| compound | case | functional | result |
|---|---|---|---|
| TS of the protolysis WBr5(g) + CH3CH(CH3)OH(g) → W(CH3CH(CH3)O)Br4(g) + HBr(g) | on the S = 1/2 spin surface | ωB97X-D3(BJ) | length of the W-Br bond being cleaved 2.76 Å; Mayer bond order (MBO) of the W–Br bond being broken 0.51; length of the H-O bond being cleaved 1.38 Å; Mayer bond order (MBO) of the H–O bond being broken 0.22; W-O distance (forming bond) 1.93 Å; W–O Mayer bond order (forming bond) 0.90 |
| metathesis reaction WBr5 + AlCl3 → WBr4Cl + AlBrCl2 in the gas phase | - | ωB97X-D3(BJ) | internuclear separation of the reacting W–Br bond in the first reactant 2.39 Å; Mayer bond order of the reacting W-Br bond in the first reactant 1.20; q_Hirshfeld(W) in the first reactant 0.39 e; length of the aluminum–chlorine bond that reacts in the second reactant 2.07 Å; Al-Cl Mayer BO (reacting bond, reactant 2) 1.27; Hirshfeld charge at the Al center of the second reactant 0.54 e |
| gas-phase adduct of W(NH2)2Br3 with NH3 preceding protonolysis to W(NH2)3Br2 and HBr | calculated as a doublet | ωB97X-D3(BJ) | W–Br distance (bond broken in the reaction) 2.50 Å; Mayer bond order of the W–Br bond broken in the reaction 0.92; H–N distance (bond broken in the reaction) 1.02 Å; Mayer bond order of the H–N bond broken in the reaction 0.96; W–N separation for the bond created by the reaction 2.28 Å; MBO(W–N) for the bond formed during the reaction 0.47 |
| the gas-phase ligand exchange WH2Br3 + SiH4 → WH3Br2 + SiH3Br | - | ωB97X-D3(BJ) | internuclear separation of the reacting W–Br bond in the first reactant 2.41 Å; Mayer bond order of the reacting W-Br bond in the first reactant 1.13; q_Hirshfeld(W) in the first reactant 0.35 e; length of the silicon–hydrogen bond that reacts in the second reactant 1.48 Å; Si-H Mayer BO (reacting bond, reactant 2) 0.96; Hirshfeld charge at the Si center of the second reactant 0.29 e |